First-principles data

Crystal & Space group & Theory & Result \\
\hline
Y2RhPtIn4 & Amm2 & r²SCAN & mean Bader basin volume (Y) 16.7 Å³; mean Bader basin volume (Rh) 23.8 Å³; mean Bader basin volume (Pt) 26.6 Å³; mean Bader basin volume (In) 22.8 Å³ \\
NiP2O7 & P21 & r2SCAN+U & nearest neighbours (P–O) 1.51 Å; nearest neighbours (Ni–O) 1.85 Å \\